{"compound": "α-GeTe", "space_group": "R3m", "system": "Cr on Ge's site, with the pure elements as reservoirs", "method": "HSE06", "remark": "a hybrid suits this metal reservoir poorly; not checked against measurements", "defect formation energy E^f for a mid-gap Fermi level [eV]": -0.58, "thermodynamically stable charge state at EF = E_VBM + Eg/2 [e]": 0.00, "formation energy E_f of the defect with charge 0 for a Fermi level at the top of the valence band [eV]": -0.58, "formation energy E_f of the defect with charge -1 for a Fermi level at the top of the valence band [eV]": -0.08}
{"compound": "orthorhombic TaNiTe2", "space_group": "Pmna", "system": "with a the longest axis and c the shortest", "method": "r2SCAN", "remark": "without dispersion, so weakly bound layers or chains may lie too far apart", "lattice parameter along the a axis [angstrom]": 7.919, "b-axis length [angstrom]": 7.642, "c lattice constant [angstrom]": 6.282}
{"compound": "gas-phase electron-impact dissociative ionization ScOCl + e⁻ → Cl⁺ + ScO + 2e⁻", "method": "PBE0-D3(BJ)//ωB97X-D3(BJ)", "remark": "not checked against measurements", "thermochemical reaction threshold ΔE(0 K) [eV]": 17.68}
{"compound": "gas-phase dissociative electron attachment e⁻ + WCl5(NHMe2) → WCl5⁻ + HNMe2", "method": "PBE0-D3(BJ)//ωB97X-D3(BJ)", "remark": "not checked against measurements", "thermochemical reaction threshold ΔE(0 K) [eV]": -1.98}
{"compound": "amorphous oxide with a metal composition of In:Ga:Zn = 5:1:3", "system": "Zn atom (bonded to 5 O; 3.30 Å from the defect) at interstitial H (charge +1; as a hydroxyl; nearest metals Zn at 2.3 Å, In at 2.6 Å, In at 2.7 Å, In at 2.7 Å and Zn at 3.0 Å)", "method": "r2SCAN", "remark": "not checked against measurements; a learned potential made the glass; without the cell's charged background, about 0.2 eV higher per unit of positive charge; with the core hole its sign may differ", "Zn 1s XPS binding energy shift (initial-state approximation) referenced to the mean of all Zn sites in the defect-free film [eV]": 0.09, "initial-state chemical shift of the Zn 1s XPS binding energy from the same atom's defect-free value [eV]": 0.06}
{"compound": "atomic aluminum adsorbed as a layer on Mo(111)", "system": "slab area 1.2 × 10⁻¹⁴ cm² per cell", "method": "optB88-vdW//rev-vdW-DF2", "remark": "not checked against measurements; lies above a mixture of thinner and denser layers in rev-vdW-DF2", "adlayer formation energy per adsorbate at 2.5/nm², with bulk Al as the reference state [eV]": -1.36}
{"compound": "amorphous In-Ga-Zn oxide (In:Ga:Zn = 1:3:2)", "system": "Ga atom (bonded to 4 O; 3.96 Å from the defect) at an O vacancy holding one H (charge +1; as H on metal; the missing O was bonded to 1 In, 1 Ga and 1 Zn; nearest metals Zn at 1.8 Å, In at 2.2 Å, Ga at 2.7 Å, Zn at 3.3 Å and Zn at 3.7 Å)", "method": "HSE06 on r²SCAN geometries", "remark": "such values missed their lab check; a learned potential made the glass", "⁷¹Ga NMR quadrupolar coupling parameter C_Q [MHz]": -22.8}
{"compound": "clean β-Si3N4(0001) surface", "system": "C atom (bonded to 2 C and N) of intact adsorbed aniline, at a coverage of 0.67/nm²", "method": "r²SCAN ΔSCF on r²SCAN+rVV10 geometries", "remark": "its lab check passed, but had no case like this; the surface is metastable, as it has a lower form", "C 1s XPS binding energy referred to the vacuum level of the surface before adsorption and calibrated to a single measured peak [eV]": 291.15}